1. reaction MoH2Cp2* + H* → MoHCp2* + H2* on Mo(111): rev-vdW-DF2 (remark: the barrier may be far too high, as the path may not begin at the reactant's lowest pose) length of the breaking Mo-H bond in the transition state 2.52 Å, forming H–H bond length in the transition state 0.93 Å, imaginary frequency of the transition state (magnitude, rigid slab) 56 cm^-1, total net Bader charge of the adsorbed species in the TS geometry -1.43 e, change in forward activation energy on including zero-point energy -0.08 eV